Simulation summary

4H-SiC(0001), with one H on each top Si atom, MoF6 adsorbed, 0.98 nm² cell by r2SCAN+rVV10 (remark: an electron probably moves on adsorption; on the hexagonally stacked one of this polytype's two terraces) => minimum interatomic distance between F of the adsorbed molecule and H of the substrate surface 2.64 Å, Bader charge of the adsorbate -0.06 e
bare TiN(100) slab, reaction Mo(cht)(CO)3 → C10H7MoO3* + H* (by C-H scission, on the surface's metal atoms; Mo(cht)(CO)3 = tricarbonyl(cycloheptatriene)molybdenum) at a full inhibitor layer of aniline (bound by aniline → C6H6N* + ½ H2; 4.5 per nm²), less one molecule per cell,, 1.78 nm² supercell, gas pressure 10 Pa by transition-state theory on r2SCAN+rVV10 (remark: not checked against measurements; its electronic state is in doubt; with estimated vibrations) => lg(A/s⁻¹) for the forward reaction of the adsorbed reactant, T = 250 °C 10.8
bare W(110) surface, (diisopropylamino)silane adsorbed on a full inhibitor layer of aniline (bound by aniline → C6H6N* + ½ H2; 2.7 per nm²), less one molecule per cell,, slab cell with a surface area of 1.48 nm² by transition-state theory on r2SCAN+rVV10 (remark: not checked against measurements; with estimated vibrations) => Arrhenius activation energy of molecular desorption at 250 °C 3.87 eV, log10 of the prefactor of molecular desorption in s⁻¹ at 250 °C 18.7, common logarithm of k_des in s⁻¹ for the molecularly adsorbed species leaving intact at 150 °C -27.4, common logarithm of k_des in s⁻¹ for the molecularly adsorbed species leaving intact at 250 °C -18.5, common logarithm of k_des in s⁻¹ for the molecularly adsorbed species leaving intact at 350 °C -12.6
bare Cu(110), tricarbonyl(trimethylenemethane)ruthenium adsorbed on a full inhibitor layer of (dimethylamino)trimethylsilane (bound by SiMe3(NMe2) → SiC5H14N* + ½ H2; 1.9 per nm²), 1.08 nm² cell by r2SCAN+rVV10 (remark: not checked against measurements) => non-dissociative adsorption energy (negative if bound) -0.64 eV
pristine cubic TaN(100), distorted, reaction C2H3O2* + H2 → AcOH + H* at a full inhibitor layer of acetic acid (bound by AcOH → C2H3O2* + ½ H2; 5.2 per nm²), 1.54 nm² supercell, gas pressure 10 Pa by transition-state theory on r2SCAN+rVV10 (remark: this method missed its lab check on layers' densities and losses; a structure isn't fully relaxed; the ideal slab's distortion is peculiar to this cell) => kB T² d ln k_des/dT for the gaseous product at 250 °C 1.81 eV, log10 of the prefactor of desorption of the gaseous product in s⁻¹ at 250 °C 18.1, base-10 logarithm of the product desorption rate constant in s⁻¹ at 250 °C 0.7
bare Ru(10-10) surface, reaction Hf(NMe2)4 → C8H23HfN4* + H* (by C-H scission; Hf(NMe2)4 = tetrakis(dimethylamido)hafnium) at a full inhibitor layer of aniline (bound by aniline → C6H6N* + ½ H2; 3.3 per nm²), less one molecule per cell,, 0.92 nm² supercell, gas pressure 10 Pa by transition-state theory on rev-vdW-DF2//r2SCAN+rVV10 (remark: not checked against measurements; crowded by its periodic images; its electronic state is in doubt; r2SCAN+rVV10's magnetism here may be an artefact; with estimated vibrations) => Ea(from adsorbed state, 250 °C) in the Arrhenius rate law 0.64 eV, log k (base 10, k in s⁻¹) for the surface reaction from the adsorbed state at 250 °C 2.2
Mo(110), with half a layer of O in threefold hollows (2×1), bis(cyclopentadienyl)ruthenium adsorbed, 1.12 nm² cell by transition-state theory on optB88-vdW//r2SCAN+rVV10 (remark: not checked against measurements) => Arrhenius activation energy of molecular desorption at 250 °C 0.70 eV, common logarithm of k_des in s⁻¹ for the molecularly adsorbed species leaving intact at 150 °C 7.9, common logarithm of k_des in s⁻¹ for the molecularly adsorbed species leaving intact at 250 °C 9.5, common logarithm of k_des in s⁻¹ for the molecularly adsorbed species leaving intact at 350 °C 10.5, common logarithm of k_des in s⁻¹ for the molecularly adsorbed species leaving intact at 450 °C 11.3
(110) face of silicon in which every outermost atom carries one hydrogen atom, reaction Mo(CO)6 → Mo(CO)5* + CO, 1.25 nm² supercell, gas pressure 10 Pa by transition-state theory on optB88-vdW//r2SCAN+rVV10 (remark: r2SCAN+rVV10 missed its lab check on sticking probabilities) => Ea(from adsorbed state, 250 °C) in the Arrhenius rate law 1.43 eV, log k (base 10, k in s⁻¹) for the surface reaction from the adsorbed state at 250 °C -0.6, log10 of the reverse rate constant in s⁻¹ at 250 °C 5.3, log10 of the reaction probability per surface collision at 250 °C -13.8
amorphous MoO3 with 4.1 OH per nm² (a model of molybdenum's native oxide), reaction C4H10O3P* + H2 → BuPO3H2 + H* at a full inhibitor layer of butylphosphonic acid (bound by BuPO3H2 + OH* → PC4H10O3* + H2O; 3.4 per nm²), 1.46 nm² cell by optB88-vdW//r2SCAN+rVV10 (remark: r2SCAN+rVV10 missed its lab check on layers' densities and losses; one patch of a glass that a learned potential made; the reference surface relaxed to a lower form) => ΔE_rxn (separated reactants → separated products) 2.20 eV
amorphous Si3N4, surface groups: 4.3 NH2/nm² + 4.3 NH/nm², HfCl4 adsorbed on a full inhibitor layer of pinacolborane (bound by HBpin + H* → BC6H12O2* + H2; 1.7 per nm²), less one molecule per cell,, slab cell with a surface area of 1.16 nm² by optB88-vdW//r2SCAN+rVV10 (remark: not checked against measurements; one patch of a glass that a learned potential made; the slab has a lower form) => non-dissociative adsorption energy (negative if bound) -2.04 eV
amorphous WO3 with 4.1 OH per nm² (a model of tungsten's native oxide), carrying the product of O-H* + Ru(EtCp)(NC4H4) → O-Ru(EtCp)* + pyrrole, reaction Ru(EtCp)* + H2 → RuH* + EtCpH, 1.46 nm² supercell, gas pressure 10 Pa by transition-state theory on optB88-vdW//r2SCAN+rVV10 (remark: not checked against measurements; a lower path may exist; one patch of a glass that a learned potential made; the reference surface relaxed to a lower form; with estimated vibrations) => log10 of the reverse rate constant in s⁻¹ at 250 °C 8.0
Ge(100)-(2×1), with one H on each dimer atom, reaction Ge-H* + MoF6 → Ge-F* + MoHF5, 1.28 nm² cell by HSE06-D3(BJ)//r2SCAN+rVV10 (remark: r2SCAN+rVV10 missed its lab check on barriers; a higher saddle may lie on the way; an electron probably moves on adsorption; its electronic state is in doubt; the path was followed in a higher electronic state) => barrier height measured from the adsorbed state 0.99 eV
bare Co(0001), Co(CO)3(NO) adsorbed, 0.84 nm² cell by transition-state theory on rev-vdW-DF2//r2SCAN+rVV10 (remark: this method missed its lab check on desorption) => Arrhenius activation energy of molecular desorption at 250 °C 2.55 eV, common logarithm of k_des in s⁻¹ for the molecularly adsorbed species leaving intact at 150 °C -11.8, common logarithm of k_des in s⁻¹ for the molecularly adsorbed species leaving intact at 250 °C -5.9, common logarithm of k_des in s⁻¹ for the molecularly adsorbed species leaving intact at 350 °C -2.0, common logarithm of k_des in s⁻¹ for the molecularly adsorbed species leaving intact at 450 °C 0.8
clean, unfunctionalized surface of amorphous HfO2, reaction Ru(PhEt)(Et-chd) → Ru(PhEt)* + Et-chd (Ru(PhEt)(Et-chd) = (1-ethyl-1,4-cyclohexadiene)(ethylbenzene)ruthenium), slab cell with a surface area of 1.19 nm² by r2SCAN+rVV10 (remark: one patch of a glass that a learned potential made) => by-product desorption energy 0.92 eV
wurtzite CoO(0001) with 5.7 bridging OH per nm² (a model of cobalt's native oxide), tricarbonyl(trimethylenemethane)ruthenium adsorbed on a full inhibitor layer of (dimethylamino)trimethylsilane (bound by SiMe3(NMe2) + H* → SiC3H9* + C2H7N; 2.8 per nm²), 1.40 nm² cell, gas at 10 Pa by transition-state theory on r2SCAN+rVV10 (remark: not checked against measurements; with estimated vibrations) => log10 θ_mol,eq (fractional, non-reactive) at 250 °C -10.8
bare Si-Co-Si-terminated CoSi2(111) surface, MoCl5 adsorbed on a full inhibitor layer of (dimethylamino)trimethylsilane (bound by SiMe3(NMe2) → SiC5H14N* + H*; 2.7 per nm²), slab cell with a surface area of 1.10 nm² by transition-state theory on optB88-vdW//r2SCAN+rVV10 (remark: not checked against measurements; the adsorbed precursor is ionized, so this holds only at about one per cell; with estimated vibrations) => Arrhenius activation energy of molecular desorption at 400 °C 1.13 eV, common logarithm of k_des in s⁻¹ for the molecularly adsorbed species leaving intact at 250 °C 5.9, common logarithm of k_des in s⁻¹ for the molecularly adsorbed species leaving intact at 400 °C 8.4, common logarithm of k_des in s⁻¹ for the molecularly adsorbed species leaving intact at 550 °C 9.9